DFT results

La2Rh4GaGe3 (space group P-4m2) by r2SCAN → ε′(633 nm) -0.36, imaginary part of the relative permittivity at 633 nm 14
BaZn<sub>2</sub>V<sub>2</sub>O<sub>8</sub> (space group #147) by HSE06 → computed min. direct gap 5.42 eV, computed band gap with SOC 5.32 eV